Computed values

When (0001)-oriented wurtzite Al<sub>0.67</sub>Sc<sub>0.33</sub>N between short-circuited titanium-terminated TiN(111) electrodes (8 cation planes thick, ordered alloy with zigzag chains of the rarer cation, rock-salt TiN strained to fit the film, single domain, with Ga in place of all the outermost cations at its top interface, polarized toward the top interface, planes counted from the interface that the polarization points away from) is calculated with r2SCAN+rVV10 (remark: not checked against measurements; the electrode is strained by up to 5.6%; an interface reacted), the DOS at the Fermi level in cation layer 1 is 0.063 per eV per cation, the DOS at the Fermi level in cation layer 2 is 0.0082 per eV per cation, the DOS at the Fermi level in cation layer 3 is 0.0011 per eV per cation, the DOS at the Fermi level in cation layer 4 is 0.00021 per eV per cation, the DOS at the Fermi level in cation layer 5 is 0.00047 per eV per cation and the DOS at the Fermi level in cation layer 6 is 0.0021 per eV per cation.
We ran r2SCAN+rVV10 on a TiN(111)(N-terminated)/Hf<sub>0.5</sub>Zr<sub>0.5</sub>O<sub>2</sub>(001)/TiN(111)(N-terminated) supercell in short circuit, with Hf<sub>0.5</sub>Zr<sub>0.5</sub>O<sub>2</sub> in the monoclinic P21/c phase (8 cation planes thick, ordered alloy, clamped to the polar phase's lattice, twofold axis a along the polar phase's long axis, rock-salt TiN strained to fit the film, abrupt single-domain model, planes counted from an interface, mean of both sides) (remark: not checked against measurements; an electrode reconstructed) and found that its DOS at the Fermi level in cation layer 1 is 0.00495 per eV per cation, its DOS at the Fermi level in cation layer 2 is 4.75e-05 per eV per cation, its DOS at the Fermi level in cation layer 3 is 2.8e-06 per eV per cation and its DOS at the Fermi level in cation layer 4 is 2e-07 per eV per cation.
We ran r2SCAN+rVV10 on ferroelectric t-KNbO<sub>3</sub>(001) (P4mm) between (001)-oriented silver plates with no voltage across them (17 cation planes thick, ending in NbO2, fcc Ag strained to fit the film, started as one domain, polarity named as it started, planes counted from the interface that the polarization points away from) (remark: not checked against measurements; the film split into two opposed domains, so its polarization and field are only means) and found that its DOS at the Fermi level in cation layer 1 is 0.55 per eV per cation, its DOS at the Fermi level in cation layer 2 is 0.0068 per eV per cation, its DOS at the Fermi level in cation layer 3 is 0.44 per eV per cation, its DOS at the Fermi level in cation layer 4 is 0.0054 per eV per cation, its DOS at the Fermi level in cation layer 5 is 0.41 per eV per cation and its DOS at the Fermi level in cation layer 6 is 0.0061 per eV per cation.
We ran r2SCAN+rVV10 on (0001)-oriented wurtzite Zn<sub>0.67</sub>Mg<sub>0.33</sub>O between short-circuited carbon-terminated TaC(111) electrodes (TaC in the rock-salt structure constrained to the film's in-plane cell, ordered alloy 8 cationic layers thick with minority cations along zigzag chains, one domain, sharp interfaces, polarization directed away from the electrode next to the first layer) (remark: not checked against measurements) and found that its DOS at the Fermi level in cation layer 1 is 0.013 per eV per cation, its DOS at the Fermi level in cation layer 2 is 0.0010 per eV per cation, its DOS at the Fermi level in cation layer 3 is 0.00013 per eV per cation, its DOS at the Fermi level in cation layer 4 is 1.6e-05 per eV per cation, its DOS at the Fermi level in cation layer 5 is 6.8e-06 per eV per cation and its DOS at the Fermi level in cation layer 6 is 4.3e-05 per eV per cation.
We ran r2SCAN+rVV10 on a short-circuited TiN(111)/ZrO<sub>2</sub>(001)/TiN(111) capacitor with a polar Pca2_1 film and Ti-terminated electrodes (10 cation layers thick, rock-salt TiN strained to match the film, abrupt interfaces, single domain, polarization referenced to cubic fluorite, layers numbered from the interface the polarization points away from) (remark: not checked against measurements) and found that its DOS at the Fermi level in cation layer 1 is 0.23 per eV per cation, its DOS at the Fermi level in cation layer 2 is 0.018 per eV per cation, its DOS at the Fermi level in cation layer 3 is 0.0021 per eV per cation, its DOS at the Fermi level in cation layer 4 is 0.00031 per eV per cation, its DOS at the Fermi level in cation layer 5 is 0.00052 per eV per cation and its DOS at the Fermi level in cation layer 6 is 0.0018 per eV per cation.
We ran r2SCAN+rVV10 on a ferroelectric Pca2_1 Hf<sub>0.5</sub>Zr<sub>0.5</sub>O<sub>2</sub>(001) film sandwiched between W(110) electrodes under short-circuit conditions (8 cation planes thick, ordered alloy, bcc W strained to fit the film, abrupt single-domain model, polarization counted from cubic fluorite, with Sr in place of all the outermost cations and 1 O removed for each outermost cation at its top interface, polarized away from the top interface, planes counted from the interface that the polarization points away from) (remark: not checked against measurements) and found that its DOS at the Fermi level in cation layer 1 is 0.047 per eV per cation, its DOS at the Fermi level in cation layer 2 is 0.0022 per eV per cation, its DOS at the Fermi level in cation layer 3 is 0.00015 per eV per cation, its DOS at the Fermi level in cation layer 4 is 1.8e-05 per eV per cation, its DOS at the Fermi level in cation layer 5 is 5.7e-05 per eV per cation and its DOS at the Fermi level in cation layer 6 is 0.00061 per eV per cation.
We ran r2SCAN+rVV10 on a shorted capacitor of polar (Pca21) HfO2 (001) between W(110) electrodes (8 cation planes thick, bcc W strained to fit the film, abrupt single-domain model, polarization counted from cubic fluorite, with 1 O added for each outermost cation at its top interface, polarized toward the top interface, planes counted from the interface that the polarization points away from) (remark: not checked against measurements) and found that its DOS at the Fermi level in cation layer 1 is 0.11 per eV per cation, its DOS at the Fermi level in cation layer 2 is 0.0062 per eV per cation, its DOS at the Fermi level in cation layer 3 is 0.00031 per eV per cation, its DOS at the Fermi level in cation layer 4 is 2.1e-05 per eV per cation, its DOS at the Fermi level in cation layer 5 is 1.7e-05 per eV per cation and its DOS at the Fermi level in cation layer 6 is 0.00020 per eV per cation.
When a ferroelectric Pca2_1 HfO<sub>2</sub>(111) film sandwiched between Ru(0001) electrodes under short-circuit conditions (6 cation planes thick, hcp Ru strained to fit the film, abrupt single-domain model, polarization counted from cubic fluorite, polarized from bottom to top, with one O vacancy just under cation plane 3 from the bottom (by its place in the cubic fluorite), on a site that is fourfold in the bulk, one per 45 Å², neutral cell, planes counted from the interface that the polarization points away from) is calculated with r2SCAN+rVV10 (remark: not checked against measurements), the DOS at the Fermi level in cation layer 1 is 0.11 per eV per cation, the DOS at the Fermi level in cation layer 2 is 0.068 per eV per cation, the DOS at the Fermi level in cation layer 3 is 0.23 per eV per cation, the DOS at the Fermi level in cation layer 4 is 0.0065 per eV per cation, the DOS at the Fermi level in cation layer 5 is 0.0067 per eV per cation and the DOS at the Fermi level in cation layer 6 is 0.14 per eV per cation.
When a wurtzite-phase ZnO(0001) film with top and bottom MoSi<sub>2</sub>(110) electrodes shorted together (8 cation planes thick, tetragonal MoSi2 strained to fit the film, abrupt single-domain model, planes counted from the interface that the polarization points away from) is calculated with r2SCAN+rVV10 (remark: not checked against measurements; the electrode is strained by up to 5.6%), the DOS at the Fermi level in cation layer 1 is 0.027 per eV per cation, the DOS at the Fermi level in cation layer 2 is 0.012 per eV per cation, the DOS at the Fermi level in cation layer 3 is 0.0064 per eV per cation, the DOS at the Fermi level in cation layer 4 is 0.0031 per eV per cation, the DOS at the Fermi level in cation layer 5 is 0.0016 per eV per cation and the DOS at the Fermi level in cation layer 6 is 0.0019 per eV per cation.
When a short-circuited ZrB<sub>2</sub>(0001)/HfO<sub>2</sub>(001)/ZrB<sub>2</sub>(0001) capacitor with a polar Pca2_1 film and Zr-terminated electrodes (8 cation layers thick, AlB<sub>2</sub>-type ZrB<sub>2</sub> strained to match the film, single domain with abrupt interfaces, polarization relative to cubic fluorite, layers numbered along the polarization direction) is calculated with r2SCAN+rVV10 (remark: not checked against measurements), the DOS at the Fermi level in cation layer 1 is 0.074 per eV per cation, the DOS at the Fermi level in cation layer 2 is 0.0059 per eV per cation, the DOS at the Fermi level in cation layer 3 is 0.00075 per eV per cation, the DOS at the Fermi level in cation layer 4 is 0.00015 per eV per cation, the DOS at the Fermi level in cation layer 5 is 0.00089 per eV per cation and the DOS at the Fermi level in cation layer 6 is 0.017 per eV per cation.
When a shorted capacitor of polar (Pca21) Hf0.5Zr0.5O2 (001) between Zr-ended ZrB2(0001) electrodes (8 cation planes thick, ordered alloy, AlB2-type ZrB2 strained to fit the film, abrupt single-domain model, polarization counted from cubic fluorite, polarized from bottom to top, with one O moved from the film's outermost layer into the electrode at the top interface, one per 79 Å², neutral cell, planes counted from the interface that the polarization points away from) is calculated with r2SCAN+rVV10 (remark: not checked against measurements; the moved atom left the layer that it was put in; the film became distorted at an interface), the DOS at the Fermi level in cation layer 1 is 0.084 per eV per cation, the DOS at the Fermi level in cation layer 2 is 0.0063 per eV per cation, the DOS at the Fermi level in cation layer 3 is 0.00053 per eV per cation, the DOS at the Fermi level in cation layer 4 is 0.00024 per eV per cation, the DOS at the Fermi level in cation layer 5 is 0.0011 per eV per cation and the DOS at the Fermi level in cation layer 6 is 0.013 per eV per cation.
When a shorted capacitor of polar (Pca21) Hf0.5Zr0.5O2 (111) between Ru(0001) electrodes (6 cation planes thick, ordered alloy, hcp Ru strained to fit the film, abrupt single-domain model, polarization counted from cubic fluorite, with Sc in place of all the outermost cations and 1/2 O removed for each outermost cation at its top interface, polarized away from the top interface, planes counted from the interface that the polarization points away from) is calculated with r2SCAN+rVV10 (remark: not checked against measurements), the DOS at the Fermi level in cation layer 1 is 0.039 per eV per cation, the DOS at the Fermi level in cation layer 2 is 0.0031 per eV per cation, the DOS at the Fermi level in cation layer 3 is 0.00014 per eV per cation, the DOS at the Fermi level in cation layer 4 is 0.00029 per eV per cation, the DOS at the Fermi level in cation layer 5 is 0.0056 per eV per cation and the DOS at the Fermi level in cation layer 6 is 0.11 per eV per cation.
We ran r2SCAN+rVV10 on a tetragonal P4mm PbTiO<sub>3</sub>(001) slab between two Ru-terminated RuAl(001) contacts held at the same potential (16 cation planes thick, ending in TiO2 below and PbO above, CsCl-type RuAl strained to fit the film, abrupt single-domain model, polarized away from the top interface, planes counted from the interface that the polarization points away from) (remark: not checked against measurements; the electrode is strained by up to 8.0%) and found that its DOS at the Fermi level in cation layer 1 is 0.095 per eV per cation, its DOS at the Fermi level in cation layer 2 is 0.041 per eV per cation, its DOS at the Fermi level in cation layer 3 is 0.0068 per eV per cation, its DOS at the Fermi level in cation layer 4 is 0.0021 per eV per cation, its DOS at the Fermi level in cation layer 5 is 0.00026 per eV per cation and its DOS at the Fermi level in cation layer 6 is 0.00092 per eV per cation.
We ran r2SCAN+rVV10 on a wurtzite-phase AlN(0001) film with top and bottom CoAl(110) electrodes shorted together (8 cation planes thick, CsCl-type CoAl strained to fit the film, abrupt single-domain model, polarized from bottom to top, with one N vacancy in the outermost layer at the bottom interface, one per 42 Å², neutral cell, planes counted from the interface that the polarization points away from) (remark: not checked against measurements) and found that its DOS at the Fermi level in cation layer 1 is 0.010 per eV per cation, its DOS at the Fermi level in cation layer 2 is 0.0012 per eV per cation, its DOS at the Fermi level in cation layer 3 is 0.00012 per eV per cation, its DOS at the Fermi level in cation layer 4 is 1.7e-05 per eV per cation, its DOS at the Fermi level in cation layer 5 is 2.8e-05 per eV per cation and its DOS at the Fermi level in cation layer 6 is 0.00035 per eV per cation.
When a shorted capacitor of wurtzite AlN (0001) between Pt(111) electrodes (8 cation planes thick, fcc Pt strained to fit the film, single domain, with 1/3 F added for each outermost cation at its top interface, polarized away from the top interface, planes counted from the interface that the polarization points away from) is calculated with r2SCAN+rVV10 (remark: not checked against measurements; an interface reacted), the DOS at the Fermi level in cation layer 1 is 0.0037 per eV per cation, the DOS at the Fermi level in cation layer 2 is 0.00071 per eV per cation, the DOS at the Fermi level in cation layer 3 is 6.5e-05 per eV per cation, the DOS at the Fermi level in cation layer 4 is 1.2e-05 per eV per cation, the DOS at the Fermi level in cation layer 5 is 4.4e-05 per eV per cation and the DOS at the Fermi level in cation layer 6 is 0.00031 per eV per cation.